Simulation summary

HgMg2As2 in P3m1 was studied in EV93, where its photon energy at which the absorption coefficient reaches 10 μm⁻¹ equals 1.300 eV, its reflectance R at λ = 589 nm equals 45.26 %, its index of refraction at 589 nm equals 4.401, its extinction coefficient at 589 nm equals 1.729, its index of refraction at 193 nm equals 0.898 and its extinction coefficient at 193 nm equals 2.244.

Within DD-PBE0, B2AsP in P-4m2 (superlattice with 3/3 periodicity) is found to have a photon energy at which the absorption coefficient reaches 10 μm⁻¹ of 3.982 eV, a reflectance R at λ = 589 nm of 25.98 %, an index of refraction at 589 nm of 3.079, an extinction coefficient at 589 nm of 0.002, an index of refraction at 193 nm of 5.119 and an extinction coefficient at 193 nm of 3.436.